When a shorted metal-ferroelectric-metal structure of Pca2_1 Hf0.5Zr0.5O2(001) with Mo(110) as top and bottom electrodes (8 cation planes thick, ordered alloy, bcc Mo strained to fit the film, abrupt single-domain model, polarization counted from cubic fluorite, with 1 O added for each outermost cation at its top interface, polarized toward the top interface) is calculated with TASK on r2SCAN+rVV10 geometries (remark: the same calculation in HSE06 missed its lab check), the conduction-band offset from the electrode Fermi level (P away from the interface) is 1.88 eV, the E_C − E_F at the interface that the polarisation points towards is 1.88 eV, the hole injection barrier at the electrode from which the polarization points away is 3.46 eV and the hole Schottky barrier height with polarization pointing toward the interface is 3.46 eV. We ran PBEsol with a finer k-mesh on r2SCAN+rVV10 geometries on a shorted capacitor of polar (Pca21) Hf0.5Zr0.5O2 (001) on W(110) and under Mo(110) (8 cation planes thick, ordered alloy, bcc W and bcc Mo strained to fit the film, abrupt single-domain model, polarization counted from cubic fluorite, polarized away from the top interface) (remark: the same calculation in HSE06 missed its lab check; sensitive to the k-mesh) and found that its conduction-band offset from the electrode Fermi level (P away from the interface) is 1.44 eV, its E_C − E_F at the interface that the polarisation points towards is 1.62 eV, its hole injection barrier at the electrode from which the polarization points away is 2.60 eV and its hole Schottky barrier height with polarization pointing toward the interface is 2.43 eV.